Calculated properties

Formula & Symmetry & Method & Remark & LiNbO₃–NaNbO₃ mixing energy (R3c endmembers as reference) [meV atom⁻¹] \\
\hline
NaLiNb2O6 & R3 & rSCAN & doubtful: it includes the strain energy of another functional's geometry & 16.79 \\